DFT results

| crystal | symmetry | case | theory | cleaving energy [J/m2] |
|---|---|---|---|---|
| gamma-indium monoselenide | - | two-dimensional crystal, 3-layer | PBE+D3(BJ) | 0.3 |
| copper(I) iodide-V | - | two-dimensional crystal, 2-layer | r²SCAN+D3(BJ) | 0.3 |
| ordered W0.5Mo0.5S2 | Pmma, No. 51 | two-dimensional crystal, number of layers: 1 | PBE+D3(BJ) | 0.5 |
| delta-GaSe | P63mc | sheet, 1 layer | LDA | 0.1 |